Relaxed structures from a DFT study of a neutral S atom on Si's site in clean Si(001)-2×1

They can include metastable forms and reference structures, such as a clean host or a free molecule. Learned potentials proposed many of the starting structures, and made any amorphous part.

A slab (H32SSi223), relaxed in r2SCAN+rVV10 with the first 64 atoms held:
256
Lattice="15.3748 0 0 0 15.3748 0 0 0 32.5" pbc="T T F"
H 1.133 1.922 6
H 2.711 1.922 6
H 4.977 1.922 6
H 6.554 1.922 6
H 8.82 1.922 6
H 10.398 1.922 6
H 12.664 1.922 6
H 14.242 1.922 6
H 1.133 5.766 6
H 2.711 5.766 6
H 4.977 5.766 6
H 6.554 5.766 6
H 8.82 5.766 6
H 10.398 5.766 6
H 12.664 5.766 6
H 14.242 5.766 6
H 1.133 9.609 6
H 2.711 9.609 6
H 4.977 9.609 6
H 6.554 9.609 6
H 8.82 9.609 6
H 10.398 9.609 6
H 12.664 9.609 6
H 14.242 9.609 6
H 1.133 13.453 6
H 2.711 13.453 6
H 4.977 13.453 6
H 6.554 13.453 6
H 8.82 13.453 6
H 10.398 13.453 6
H 12.664 13.453 6
H 14.242 13.453 6
Si 0 1.922 6.968
Si 3.844 1.922 6.968
Si 7.687 1.922 6.968
Si 11.531 1.922 6.968
Si 0 5.766 6.968
Si 3.844 5.766 6.968
Si 7.687 5.766 6.968
Si 11.531 5.766 6.968
Si 0 9.609 6.968
Si 3.844 9.609 6.968
Si 7.687 9.609 6.968
Si 11.531 9.609 6.968
Si 0 13.453 6.968
Si 3.844 13.453 6.968
Si 7.687 13.453 6.968
Si 11.531 13.453 6.968
Si 0 0 8.327
Si 3.844 0 8.327
Si 7.687 0 8.327
Si 11.531 0 8.327
Si 0 3.844 8.327
Si 3.844 3.844 8.327
Si 7.687 3.844 8.327
Si 11.531 3.844 8.327
Si 0 7.687 8.327
Si 3.844 7.687 8.327
Si 7.687 7.687 8.327
Si 11.531 7.687 8.327
Si 0 11.531 8.327
Si 3.844 11.531 8.327
Si 7.687 11.531 8.327
Si 11.531 11.531 8.327
Si 1.922 -0.001 9.68
Si 5.766 -0.001 9.688
Si 9.609 -0.001 9.68
Si 1.922 3.843 9.68
Si 5.765 3.843 9.688
Si 9.609 3.843 9.68
Si 13.453 3.843 9.688
Si 1.922 7.688 9.68
Si 5.766 7.688 9.688
Si 9.609 7.688 9.68
Si 13.453 7.688 9.688
Si 1.922 11.532 9.68
Si 5.765 11.532 9.688
Si 9.609 11.532 9.68
Si 13.453 11.533 9.689
Si 13.453 15.373 9.689
Si 1.922 1.921 11.035
Si 5.766 1.921 11.049
Si 9.61 1.921 11.035
Si 13.453 1.92 11.049
Si 1.921 5.766 11.035
Si 5.766 5.766 11.049
Si 9.61 5.765 11.035
Si 13.453 5.766 11.049
Si 1.921 9.61 11.035
Si 5.765 9.61 11.049
Si 9.609 9.61 11.035
Si 13.453 9.611 11.049
Si 1.923 13.453 11.036
Si 9.608 13.453 11.036
Si 5.766 13.453 11.051
Si 13.453 13.453 11.054
Si 0.008 1.919 12.401
Si 3.835 1.92 12.401
Si 7.696 1.919 12.4
Si 11.523 1.919 12.401
Si 0.008 5.766 12.401
Si 3.835 5.766 12.4
Si 7.696 5.765 12.4
Si 11.523 5.765 12.401
Si 0.008 9.612 12.401
Si 3.835 9.612 12.4
Si 7.696 9.611 12.401
Si 11.523 9.612 12.401
Si 0.012 13.454 12.404
Si 3.836 13.453 12.403
Si 7.696 13.453 12.403
Si 11.519 13.452 12.404
Si 0.015 0 13.764
Si 3.828 0 13.763
Si 7.699 0 13.764
Si 11.516 -0.001 13.763
Si 0.014 3.842 13.757
Si 3.832 3.843 13.758
Si 7.706 3.842 13.757
Si 11.523 3.841 13.757
Si 0.008 7.69 13.757
Si 3.825 7.689 13.756
Si 7.699 7.688 13.758
Si 11.517 7.689 13.757
Si 0.015 11.532 13.763
Si 3.832 11.531 13.764
Si 7.703 11.531 13.763
Si 11.517 11.531 13.764
Si 1.924 3.841 15.142
Si 5.771 3.839 15.086
Si 9.615 3.839 15.143
Si 13.457 3.841 15.091
Si 1.916 7.692 15.143
Si 5.76 7.692 15.085
Si 9.608 7.69 15.142
Si 13.449 7.691 15.091
Si 5.769 11.533 15.095
Si 13.454 11.536 15.092
Si 5.762 15.373 15.095
Si 13.452 15.37 15.092
Si 1.923 0.002 15.155
Si 1.925 11.533 15.151
Si 9.608 11.529 15.155
Si 9.606 15.373 15.151
Si 5.768 1.923 16.441
Si 13.459 1.916 16.436
Si 5.765 5.766 16.424
Si 13.453 5.766 16.433
Si 5.763 9.608 16.441
Si 13.447 9.615 16.436
Si 5.766 13.453 16.445
Si 13.453 13.453 16.447
Si 1.926 1.928 16.526
Si 9.616 1.922 16.521
Si 1.909 5.766 16.504
Si 9.622 5.765 16.504
Si 1.915 9.609 16.52
Si 9.605 9.603 16.526
Si 1.919 13.454 16.525
Si 9.612 13.452 16.525
Si 3.895 1.922 17.849
Si 7.647 1.91 17.838
Si 11.582 1.91 17.835
Si 15.336 1.918 17.84
Si 3.878 5.765 17.809
Si 7.653 5.766 17.809
Si 11.576 5.765 17.835
Si 15.33 5.766 17.835
Si 3.884 9.622 17.838
Si 7.636 9.609 17.849
Si 11.57 9.613 17.84
Si 15.324 9.621 17.835
Si 3.883 13.455 17.84
Si 7.648 13.45 17.84
Si 11.573 13.452 17.848
Si 15.333 13.454 17.848
Si 3.917 0.001 19.206
Si 15.336 0.001 19.207
Si 11.599 3.835 19.179
Si 15.297 3.842 19.193
Si 3.867 3.869 19.194
Si 7.652 3.86 19.175
Si 3.879 7.671 19.175
Si 7.663 7.662 19.194
Si 11.608 7.688 19.193
Si 15.307 7.696 19.178
Si 3.874 11.536 19.204
Si 7.615 11.53 19.206
Si 11.57 11.53 19.207
Si 15.294 11.533 19.211
Si 7.657 15.37 19.204
Si 11.611 15.373 19.211
Si 1.943 -0.001 20.449
Si 1.893 3.829 20.441
Si 9.623 3.821 20.413
Si 1.908 7.711 20.413
Si 9.638 7.702 20.442
Si 9.588 11.533 20.448
Si 1.896 11.542 20.453
Si 9.635 15.363 20.453
Si 5.765 3.816 20.617
Si 5.765 7.716 20.617
Si 5.794 0.009 20.666
Si 13.481 0.002 20.69
Si 13.438 3.846 20.679
Si 13.468 7.685 20.679
Si 5.738 11.521 20.666
Si 13.425 11.529 20.69
Si 9.664 5.749 21.702
Si 1.868 5.782 21.702
Si 1.925 1.916 21.778
Si 9.615 1.919 21.76
Si 1.916 9.613 21.76
Si 9.606 9.615 21.778
Si 9.608 13.446 21.788
Si 1.924 13.46 21.787
S 5.765 5.766 22.005
Si 5.781 1.938 22.096
Si 13.455 1.933 22.088
Si 13.453 5.765 22.082
Si 5.752 9.593 22.097
Si 13.451 9.598 22.087
Si 5.766 13.453 22.086
Si 13.453 13.453 22.086
Si 3.74 1.822 23.3
Si 11.404 1.844 23.3
Si 0.123 2.029 23.321
Si 7.823 2.02 23.299
Si 7.944 5.578 23.29
Si 0.122 5.667 23.304
Si 11.41 5.864 23.303
Si 3.59 5.951 23.286
Si 3.708 9.512 23.298
Si 11.409 9.502 23.32
Si 0.127 9.687 23.301
Si 7.792 9.709 23.302
Si 7.795 13.33 23.321
Si 0.11 13.352 23.321
Si 3.737 13.574 23.32
Si 11.421 13.555 23.321
Si 0.998 0.001 24.048
Si 2.878 3.849 24.015
Si 8.657 7.681 24.016
Si 2.861 11.547 24.042
Si 10.536 11.53 24.049
Si 8.668 15.359 24.043
Si 10.514 3.861 24.077
Si 1.019 7.67 24.075
Si 10.882 0.017 24.735
Si 0.647 11.515 24.736
Si 3.221 0.018 24.771
Si 8.269 3.799 24.827
Si 0.669 3.855 24.758
Si 3.264 7.731 24.823
Si 10.866 7.677 24.758
Si 8.313 11.512 24.772

A slab (H32SSi223), relaxed in r2SCAN+rVV10 with the first 64 atoms held:
256
Lattice="15.3748 0 0 0 15.3748 0 0 0 32.5" pbc="T T F"
H 1.133 1.922 6
H 2.711 1.922 6
H 4.977 1.922 6
H 6.554 1.922 6
H 8.82 1.922 6
H 10.398 1.922 6
H 12.664 1.922 6
H 14.242 1.922 6
H 1.133 5.766 6
H 2.711 5.766 6
H 4.977 5.766 6
H 6.554 5.766 6
H 8.82 5.766 6
H 10.398 5.766 6
H 12.664 5.766 6
H 14.242 5.766 6
H 1.133 9.609 6
H 2.711 9.609 6
H 4.977 9.609 6
H 6.554 9.609 6
H 8.82 9.609 6
H 10.398 9.609 6
H 12.664 9.609 6
H 14.242 9.609 6
H 1.133 13.453 6
H 2.711 13.453 6
H 4.977 13.453 6
H 6.554 13.453 6
H 8.82 13.453 6
H 10.398 13.453 6
H 12.664 13.453 6
H 14.242 13.453 6
Si 0 1.922 6.968
Si 3.844 1.922 6.968
Si 7.687 1.922 6.968
Si 11.531 1.922 6.968
Si 0 5.766 6.968
Si 3.844 5.766 6.968
Si 7.687 5.766 6.968
Si 11.531 5.766 6.968
Si 0 9.609 6.968
Si 3.844 9.609 6.968
Si 7.687 9.609 6.968
Si 11.531 9.609 6.968
Si 0 13.453 6.968
Si 3.844 13.453 6.968
Si 7.687 13.453 6.968
Si 11.531 13.453 6.968
Si 0 0 8.327
Si 3.844 0 8.327
Si 7.687 0 8.327
Si 11.531 0 8.327
Si 0 3.844 8.327
Si 3.844 3.844 8.327
Si 7.687 3.844 8.327
Si 11.531 3.844 8.327
Si 0 7.687 8.327
Si 3.844 7.687 8.327
Si 7.687 7.687 8.327
Si 11.531 7.687 8.327
Si 0 11.531 8.327
Si 3.844 11.531 8.327
Si 7.687 11.531 8.327
Si 11.531 11.531 8.327
Si 1.922 0 9.68
Si 5.766 -0.001 9.688
Si 9.609 -0.001 9.68
Si 1.922 3.843 9.68
Si 5.766 3.843 9.688
Si 9.609 3.843 9.68
Si 13.453 3.843 9.688
Si 1.922 7.688 9.68
Si 5.766 7.688 9.688
Si 9.609 7.688 9.68
Si 13.453 7.688 9.688
Si 1.922 11.532 9.68
Si 5.766 11.532 9.688
Si 9.609 11.531 9.68
Si 13.453 11.532 9.689
Si 13.453 15.373 9.689
Si 1.921 1.921 11.035
Si 5.765 1.921 11.05
Si 9.61 1.921 11.035
Si 13.453 1.921 11.049
Si 1.921 5.766 11.035
Si 5.765 5.765 11.049
Si 9.61 5.765 11.035
Si 13.453 5.766 11.049
Si 1.921 9.61 11.035
Si 5.766 9.61 11.05
Si 9.61 9.61 11.035
Si 13.453 9.611 11.049
Si 1.922 13.453 11.036
Si 9.609 13.453 11.036
Si 5.766 13.453 11.051
Si 13.453 13.453 11.054
Si 0.008 1.92 12.401
Si 3.834 1.92 12.4
Si 7.696 1.92 12.4
Si 11.523 1.92 12.401
Si 0.008 5.765 12.401
Si 3.835 5.766 12.399
Si 7.696 5.765 12.4
Si 11.523 5.766 12.401
Si 0.008 9.611 12.401
Si 3.835 9.611 12.4
Si 7.697 9.611 12.4
Si 11.523 9.611 12.401
Si 0.011 13.453 12.405
Si 3.835 13.453 12.403
Si 7.696 13.453 12.403
Si 11.519 13.453 12.405
Si 0.015 0 13.764
Si 3.831 0 13.763
Si 7.704 0 13.762
Si 11.518 0.001 13.764
Si 0.008 3.841 13.758
Si 3.825 3.843 13.756
Si 7.699 3.842 13.758
Si 11.518 3.842 13.758
Si 0.013 7.689 13.758
Si 3.832 7.689 13.757
Si 7.706 7.688 13.756
Si 11.523 7.69 13.758
Si 0.013 11.53 13.764
Si 3.827 11.532 13.762
Si 7.699 11.531 13.763
Si 11.515 11.531 13.763
Si 1.917 3.84 15.143
Si 5.76 3.84 15.085
Si 9.608 3.841 15.143
Si 13.45 3.841 15.092
Si 1.923 7.69 15.143
Si 5.77 7.691 15.085
Si 9.614 7.691 15.143
Si 13.456 7.69 15.092
Si 5.762 11.534 15.092
Si 13.451 11.536 15.093
Si 5.768 15.372 15.092
Si 13.454 15.37 15.093
Si 1.925 -0.001 15.152
Si 9.609 0.002 15.153
Si 1.922 11.53 15.154
Si 9.606 11.532 15.152
Si 5.762 1.922 16.438
Si 13.448 1.916 16.437
Si 5.765 5.766 16.425
Si 13.453 5.766 16.436
Si 5.768 9.609 16.438
Si 13.458 9.614 16.437
Si 5.766 13.453 16.444
Si 13.453 13.453 16.448
Si 1.916 1.925 16.522
Si 9.607 1.927 16.525
Si 1.909 5.766 16.506
Si 9.622 5.766 16.506
Si 1.924 9.604 16.525
Si 9.615 9.606 16.522
Si 1.917 13.452 16.523
Si 9.614 13.454 16.523
Si 3.886 1.912 17.839
Si 7.635 1.917 17.843
Si 11.571 1.917 17.841
Si 15.325 1.911 17.837
Si 3.878 5.766 17.81
Si 7.652 5.765 17.81
Si 11.575 5.764 17.838
Si 15.331 5.767 17.838
Si 3.895 9.613 17.844
Si 7.644 9.62 17.838
Si 11.581 9.619 17.837
Si 15.335 9.614 17.841
Si 3.882 13.452 17.837
Si 7.65 13.454 17.836
Si 11.574 13.453 17.85
Si 15.332 13.452 17.849
Si 11.571 0.001 19.209
Si 15.297 -0.001 19.211
Si 11.607 3.84 19.196
Si 15.309 3.837 19.181
Si 3.878 3.861 19.18
Si 7.667 3.863 19.187
Si 3.863 7.668 19.189
Si 7.651 7.671 19.178
Si 11.597 7.694 19.182
Si 15.299 7.691 19.196
Si 3.915 11.533 19.202
Si 7.66 11.537 19.201
Si 11.609 11.531 19.211
Si 15.335 11.529 19.209
Si 3.871 15.369 19.201
Si 7.617 15.373 19.202
Si 1.908 3.82 20.42
Si 9.634 3.82 20.443
Si 1.895 7.71 20.446
Si 9.621 7.712 20.417
Si 1.944 11.535 20.448
Si 9.588 15.371 20.447
Si 9.634 11.54 20.455
Si 1.897 15.365 20.456
Si 5.773 3.802 20.615
Si 5.757 7.729 20.615
Si 5.737 0.005 20.657
Si 13.428 0.004 20.69
Si 13.469 3.845 20.68
Si 13.438 7.687 20.681
Si 5.794 11.528 20.656
Si 13.478 11.526 20.691
Si 1.877 5.754 21.7
Si 9.646 5.776 21.695
Si 1.912 1.918 21.768
Si 9.602 1.909 21.784
Si 1.931 9.622 21.784
Si 9.618 9.613 21.768
Si 1.926 13.447 21.788
Si 9.606 13.458 21.787
S 5.765 5.765 22.001
Si 5.752 1.926 22.094
Si 13.451 1.934 22.093
Si 13.453 5.766 22.082
Si 5.782 9.607 22.091
Si 13.456 9.597 22.095
Si 5.766 13.454 22.082
Si 13.453 13.453 22.085
Si 0.127 1.839 23.313
Si 7.787 1.796 23.305
Si 3.711 2.02 23.293
Si 11.407 2.027 23.324
Si 3.606 5.607 23.286
Si 11.394 5.678 23.292
Si 0.132 5.854 23.303
Si 7.923 5.922 23.286
Si 0.128 9.504 23.325
Si 7.819 9.511 23.295
Si 3.749 9.738 23.303
Si 11.404 9.694 23.312
Si 3.738 13.341 23.318
Si 11.42 13.359 23.319
Si 0.112 13.547 23.318
Si 7.794 13.566 23.317
Si 10.533 0.003 24.047
Si 8.636 3.824 24.007
Si 2.909 7.707 24.007
Si 1.002 11.529 24.045
Si 8.667 11.541 24.036
Si 2.864 15.365 24.036
Si 1.022 3.854 24.073
Si 10.507 7.678 24.068
Si 0.649 0.005 24.736
Si 10.847 3.864 24.742
Si 0.701 7.671 24.743
Si 10.881 11.527 24.738
Si 8.31 -0.001 24.777
Si 3.281 3.812 24.809
Si 8.25 7.717 24.809
Si 3.224 11.531 24.778

A slab (H32SSi223), relaxed in r2SCAN+rVV10 with the first 64 atoms held:
256
Lattice="15.3748 0 0 0 15.3748 0 0 0 32.5" pbc="T T F"
H 1.133 1.922 6
H 2.711 1.922 6
H 4.977 1.922 6
H 6.554 1.922 6
H 8.82 1.922 6
H 10.398 1.922 6
H 12.664 1.922 6
H 14.242 1.922 6
H 1.133 5.766 6
H 2.711 5.766 6
H 4.977 5.766 6
H 6.554 5.766 6
H 8.82 5.766 6
H 10.398 5.766 6
H 12.664 5.766 6
H 14.242 5.766 6
H 1.133 9.609 6
H 2.711 9.609 6
H 4.977 9.609 6
H 6.554 9.609 6
H 8.82 9.609 6
H 10.398 9.609 6
H 12.664 9.609 6
H 14.242 9.609 6
H 1.133 13.453 6
H 2.711 13.453 6
H 4.977 13.453 6
H 6.554 13.453 6
H 8.82 13.453 6
H 10.398 13.453 6
H 12.664 13.453 6
H 14.242 13.453 6
Si 0 1.922 6.968
Si 3.844 1.922 6.968
Si 7.687 1.922 6.968
Si 11.531 1.922 6.968
Si 0 5.766 6.968
Si 3.844 5.766 6.968
Si 7.687 5.766 6.968
Si 11.531 5.766 6.968
Si 0 9.609 6.968
Si 3.844 9.609 6.968
Si 7.687 9.609 6.968
Si 11.531 9.609 6.968
Si 0 13.453 6.968
Si 3.844 13.453 6.968
Si 7.687 13.453 6.968
Si 11.531 13.453 6.968
Si 0 0 8.327
Si 3.844 0 8.327
Si 7.687 0 8.327
Si 11.531 0 8.327
Si 0 3.844 8.327
Si 3.844 3.844 8.327
Si 7.687 3.844 8.327
Si 11.531 3.844 8.327
Si 0 7.687 8.327
Si 3.844 7.687 8.327
Si 7.687 7.687 8.327
Si 11.531 7.687 8.327
Si 0 11.531 8.327
Si 3.844 11.531 8.327
Si 7.687 11.531 8.327
Si 11.531 11.531 8.327
Si 1.922 -0.001 9.681
Si 5.766 -0.001 9.688
Si 9.609 0 9.68
Si 13.452 -0.001 9.688
Si 1.922 3.843 9.68
Si 5.766 3.843 9.688
Si 9.609 3.843 9.68
Si 13.453 3.843 9.688
Si 1.922 7.688 9.681
Si 5.766 7.688 9.688
Si 9.609 7.688 9.68
Si 13.453 7.688 9.688
Si 1.922 11.532 9.68
Si 5.766 11.532 9.688
Si 9.609 11.532 9.68
Si 13.452 11.533 9.689
Si 1.922 1.921 11.035
Si 5.767 1.921 11.049
Si 9.61 1.921 11.035
Si 13.453 1.92 11.049
Si 1.921 5.765 11.035
Si 5.766 5.765 11.049
Si 9.61 5.765 11.035
Si 13.452 5.765 11.049
Si 1.921 9.611 11.035
Si 5.766 9.61 11.049
Si 9.61 9.61 11.035
Si 13.452 9.611 11.049
Si 1.923 13.453 11.038
Si 9.608 13.453 11.035
Si 5.767 13.453 11.051
Si 13.45 13.454 11.053
Si 0.008 1.918 12.4
Si 3.837 1.92 12.4
Si 7.697 1.919 12.401
Si 11.523 1.92 12.401
Si 0.008 5.765 12.4
Si 3.836 5.765 12.4
Si 7.697 5.765 12.4
Si 11.522 5.765 12.401
Si 0.007 9.612 12.4
Si 3.836 9.612 12.399
Si 7.697 9.611 12.401
Si 11.522 9.611 12.401
Si 0.008 13.454 12.402
Si 3.838 13.454 12.404
Si 7.697 13.454 12.404
Si 11.517 13.453 12.405
Si 0.013 -0.001 13.764
Si 3.832 0.001 13.763
Si 7.7 0 13.765
Si 11.513 0.001 13.764
Si 0.013 3.84 13.756
Si 3.834 3.842 13.757
Si 7.707 3.842 13.757
Si 11.522 3.841 13.759
Si 0.007 7.689 13.756
Si 3.827 7.689 13.756
Si 7.699 7.688 13.758
Si 11.515 7.689 13.757
Si 0.012 11.534 13.761
Si 3.835 11.531 13.763
Si 7.705 11.531 13.763
Si 11.515 11.531 13.765
Si 5.766 0 15.098
Si 1.923 3.838 15.139
Si 5.772 3.839 15.086
Si 9.615 3.839 15.146
Si 13.456 3.839 15.091
Si 1.916 7.692 15.139
Si 5.762 7.692 15.086
Si 9.607 7.689 15.145
Si 13.447 7.689 15.09
Si 1.924 11.538 15.144
Si 5.772 11.533 15.094
Si 13.451 11.535 15.093
Si 13.449 15.37 15.091
Si 1.925 0 15.151
Si 9.605 0.001 15.157
Si 9.608 11.527 15.158
Si 5.774 1.926 16.446
Si 13.453 1.914 16.437
Si 5.768 5.765 16.424
Si 13.451 5.764 16.432
Si 5.768 9.609 16.441
Si 13.439 9.612 16.437
Si 5.77 13.453 16.445
Si 13.454 13.454 16.446
Si 1.925 1.924 16.52
Si 9.613 1.926 16.53
Si 1.909 5.765 16.498
Si 9.621 5.764 16.509
Si 1.91 9.615 16.508
Si 9.603 9.6 16.531
Si 1.928 13.454 16.524
Si 9.615 13.452 16.526
Si 3.894 1.916 17.841
Si 11.579 1.912 17.844
Si 15.334 1.912 17.833
Si 3.876 5.762 17.803
Si 7.652 5.766 17.814
Si 11.576 5.762 17.838
Si 15.331 5.765 17.829
Si 3.878 9.632 17.82
Si 11.566 9.604 17.849
Si 15.321 9.622 17.826
Si 3.892 13.455 17.846
Si 7.652 13.452 17.841
Si 11.577 13.453 17.85
Si 15.339 13.456 17.84
Si 7.647 1.923 17.857
Si 7.636 9.601 17.858
Si 3.867 7.686 19.144
Si 3.932 0.003 19.211
Si 15.344 -0.001 19.204
Si 11.59 3.838 19.19
Si 15.289 3.837 19.18
Si 3.863 3.858 19.181
Si 7.644 3.876 19.203
Si 7.654 7.654 19.209
Si 11.599 7.676 19.206
Si 15.299 7.697 19.169
Si 3.885 11.532 19.207
Si 7.622 11.53 19.204
Si 11.576 11.528 19.205
Si 15.3 11.536 19.199
Si 7.663 15.37 19.206
Si 11.615 15.373 19.217
Si 1.955 -0.001 20.444
Si 1.885 3.821 20.42
Si 9.62 3.842 20.441
Si 1.906 7.718 20.391
Si 1.899 11.541 20.443
Si 9.595 11.531 20.446
Si 9.63 7.68 20.466
Si 9.638 15.367 20.46
Si 5.737 3.831 20.628
Si 5.727 7.709 20.597
Si 5.81 0.018 20.679
Si 13.492 0 20.689
Si 13.441 3.845 20.677
Si 13.47 7.678 20.68
Si 5.754 11.514 20.671
Si 13.437 11.53 20.679
Si 1.868 5.781 21.664
Si 1.94 1.918 21.777
Si 9.627 1.924 21.763
Si 9.701 5.749 21.776
Si 1.928 9.612 21.754
Si 9.626 9.612 21.769
Si 9.615 13.444 21.791
Si 1.932 13.457 21.781
S 5.661 5.795 21.957
Si 13.47 1.931 22.083
Si 5.812 1.951 22.116
Si 13.477 5.758 22.088
Si 5.782 9.575 22.091
Si 13.471 9.602 22.076
Si 5.78 13.448 22.089
Si 13.463 13.449 22.084
Si 3.635 5.912 23.18
Si 3.764 1.8 23.302
Si 11.416 1.874 23.279
Si 0.139 2.034 23.319
Si 7.861 2.008 23.334
Si 0.148 5.663 23.289
Si 11.464 5.882 23.34
Si 3.736 9.502 23.285
Si 11.438 9.521 23.306
Si 7.835 9.626 23.304
Si 0.138 9.693 23.308
Si 0.121 13.349 23.32
Si 7.805 13.294 23.334
Si 3.746 13.56 23.315
Si 11.434 13.567 23.326
Si 8.078 5.466 23.467
Si 1.005 0.001 24.048
Si 2.917 3.838 23.99
Si 1.053 7.671 24.03
Si 2.874 11.53 24.043
Si 10.545 11.538 24.048
Si 8.694 15.326 24.039
Si 8.755 7.615 24.085
Si 10.589 3.88 24.192
Si 10.906 0.039 24.72
Si 0.711 3.865 24.749
Si 3.305 7.677 24.748
Si 0.658 11.518 24.747
Si 3.229 0.001 24.769
Si 10.969 7.722 24.779
Si 8.324 11.461 24.765
Si 8.368 3.693 24.98
